DFT results

Within r2SCAN+rVV10 with HSE06 band edges, a WTe2/HfSe2 heterobilayer (remark: unreliable, as it has next to no gap; this method failed a lab check: barrier for holes) is found to have a valence band offset Ev(bottom layer) − Ev(top layer) of -1.060 eV. a Sb2Te3/WSi2N4 heterobilayer was studied in r2SCAN+rVV10 with HSE06 band edges (remark: this method failed a lab check: barrier for holes), where its valence band offset Ev(bottom layer) − Ev(top layer) equals -0.557 eV.